InGaZnO4 (amorphous, quench rate = 3 K/ps), Ga atom (neighbours O at 1.83, 1.84, 1.84 and 1.92 Å; nearest metal Zn at 3.16 Å; 2.75 Å from the defect) at interstitial H (charge 0; as H on metal; nearest metals Zn at 1.8 Å, Ga at 2.7 Å, Zn at 2.8 Å, Ga at 3.1 Å and Ga at 3.2 Å) / LAK on r2SCAN geometries (remark: a learned potential made the glass; this form is never the stable one in HSE06) / s-projected atomic spin population (PAW sphere) -0.001 electrons / p component of the local spin magnetization in the PAW sphere -0.002 electrons / d contribution to the atomic spin moment inside the PAW sphere 0.000 electrons